Computed values

beta-SnSe, Sn vacancy (VSn) by a hydrogen-like model (on r2SCAN+rVV10's band mass) (remark: a hydrogen-like estimate) -> acceptor transition level of the defect above the valence band maximum (HSE06) 0.00 eV, deepest defect level from the nearest band edge (HSE06) 0.00 eV
Mg6Cu16Si7 (space group Fm-3m), (311) surface by r2SCAN -> surface energy σ 1.38 J/m²
Zn$_{9}$Cu$_{2}$Ac(411) (space group No. 141) by r2SCAN -> surface energy σ 1.37 J/m²
NiK$_{2}$P$_{2}$ (space group No. 63) by HSE06 -> calculated min. direct gap 1.86 eV
Sr8PbCu7F32 (space group Immm) by r2SCAN+U -> density 4.66 g/cm3, energy above the lowest-energy combination of other phases 23 meV/atom
CoMoC$_{2}$O$_{4}$N$_{2}$H$_{8}$ (space group No. 14), scheme: MBD-FI, parts: layers by HSE06+TS (on r2SCAN+rVV10's structures) -> exfoliation energy from HSE06 with the Tkatchenko–Scheffler correction 19.5 meV/Å²
Y$_{3}$Gd$_{5}$O$_{12}$ (space group No. 15) by HSE06 -> calculated energy gap 5.32 eV
Ga$_{6}$Fe$_{6}$Sm (space group No. 71) by r2SCAN -> density 8.02 g/cm3, energy above the lowest-energy combination of other phases 18 meV/atom, total DOS at the Fermi energy 0.44 per eV per atom